Simulation summary

Q: What does PBEsol give for a (101)-oriented tetragonal Ti-Mn-Ir compound Ti4MnIr surface [P4/mmm, #123] (11.5 Å thick film)?
A: The density of states within about 0.2 eV of the Fermi level is 1.112 states/eV per atom and the largest spin moment on one atom is 0.000 μB.

Task: estimate the OFR2 result for La substituting for Y in CaYPd4Al2 [P-6m2] (1 in 4).
Answer: substitution energy 0.32 eV

Task: estimate the r²SCAN result for Zr2CuAuIn2 [P-4m2].
Answer: density 8.743 g/cm³, mean distance to the nearest neighbour 2.719 Å, mean distance from Au to its 8 nearest neighbours 2.787 Å and mean distance from Cu to its 8 nearest neighbours 2.709 Å

Q: What does HSE06 give for orthorhombic Br2 Cs3 O1 Rb1 [Immm, #71]?
A: The mean distance from Cs to its nearest neighbour is 2.820 Å.

Q: What does HISS give for a (010)-oriented monoclinic barium iridium oxide Ba3IrO6 surface [C2/m, #12] (12.0 Å thick film) (remark: not the ground state)?
A: The largest spin moment on one atom is 1.568 μB.

Q: What does MVS give for a sheet of MgPSe3 [R-3] (3 layers)?
A: The hole mass (harmonic mean over directions) is 0.581 m_e.

Task: estimate the HSE06 result for a (11-20)-oriented rhombohedral molybdenum oxide Mo2O3 surface [R-3c, #167] (9.3 Å thick film).
Answer: work function 3.98 eV

Task: estimate the r2SCAN+D3(BJ) result for a 2D slab of trigonal magnesium vanadium iodide Mg2VI6 [P-31m, #162] (2-layer stack).
Answer: cleavage energy 0.21 J/m2